Al3GaPt4Sr2 (No. 21), K-on-Sr substitution, site fraction 1/6; PBEsol; lattice constant a 5.933 angstrom; b 6.506 angstrom; length of lattice vector c 10.04 angstrom; average distance from the dopant site to its 18 nearest neighbors 3.396 angstrom; volume change per atom -0.199 %
HgSe2Zn (No. 122); HSE06; lattice constant a 5.949 angstrom; length of lattice vector c 11.78 angstrom; ρ 6.751 g/cm^3; mean nearest-neighbour (NN) spacing 2.523 angstrom; minimum atomic pair distance r_min 2.475 angstrom
Co9Nb2W (No. 123); r2SCAN; lattice constant a 3.589 angstrom; length of lattice vector c 10.75 angstrom
N8Nb3Ti4V (No. 8), Zr-on-Ti substitution (site 3 of 4), site fraction 1/12; r2SCAN; lattice constant a 10.07 angstrom; b 3.031 angstrom; length of lattice vector c 10.66 angstrom; average distance from the dopant site to its 6 nearest neighbors 2.195 angstrom; volume change per atom 1.234 %
ZrSeTe (P21/m), Br substituting for Te, 6.25% Br; r2SCAN+D3(BJ); lattice constant a 6.583 angstrom; b 3.884 angstrom; length of lattice vector c 6.712 angstrom; average distance from the dopant site to its 3 nearest neighbors 2.877 angstrom; volume change per atom -0.599 %
LiFePb2O6 (R3); r2SCAN; lattice constant a 5.358 angstrom; length of lattice vector c 13.80 angstrom
ClINbSe2 (No. 2), Br-on-Cl substitution, site fraction 1/6; r2SCAN+D3(BJ); lattice constant a 6.645 angstrom; b 6.807 angstrom; length of lattice vector c 7.352 angstrom; average distance from the dopant site to its 2 nearest neighbors 2.746 angstrom; volume change per atom 0.939 %
BiMg5Rh6, thin (010)-oriented layer, ~13 Å slab cut parallel to the {110} planes of the cubic parent structure; PBEsol; lattice constant a 4.419 angstrom; b 6.235 angstrom; mean nearest-neighbour (NN) spacing 2.662 angstrom; thickness d from the bottommost to the topmost atom 11.41 angstrom